Computed values

* (O2)Bi2F7 (#12): r2SCAN+rVV10 bulk resistivity times mean free path along the axis where the product is largest 289 ×10⁻¹⁶ Ω m²
* SrAg2ZnGa (Imm2): r2SCAN bulk resistivity times mean free path along the axis where the product is largest 23.5 ×10⁻¹⁶ Ω m²
* Mn-Co compound Mn3Co2 (#166): r2SCAN bulk resistivity times mean free path along the axis where the product is largest 20.2 ×10⁻¹⁶ Ω m²
* Y3Pd3InAl2 (Amm2): r2SCAN bulk resistivity times mean free path along the axis where the product is largest 19.1 ×10⁻¹⁶ Ω m²